Computed values

With r²SCAN+rVV10, we obtain for bis(cyclopentadienyl)dihydridomolybdenum adsorbed on a-Si3N4 with 4.3 NH2/nm² and 4.3 NH/nm² (1.16 nm² cell) (remark: one patch of a glass that a learned potential made; the slab has a lower form) a nearest-neighbor distance from the molecule's Mo to surface H of 2.92 Å and a q_Bader of the adsorbed molecule of 0.03 e.